First-principles data

When the reaction O-H* + HfI4 → O-HfI3* + HI (first ligand exchange) on monoclinic HfO2(-111) with hydroxyl coverages of 2.3 OH/nm² (terminal) and 2.3 OH/nm² (bridging) (surface supercell of 1.31 nm²) is calculated with rev-vdW-DF2//r2SCAN+rVV10 (remark: r2SCAN+rVV10 missed its lab check on barriers; a higher saddle may lie on the way; a lower path may exist; other bonds change too), the activation barrier (from the adsorbed state) is 1.00 eV and the overall barrier (largest rise from any state to a later one, desorption included) is 1.08 eV.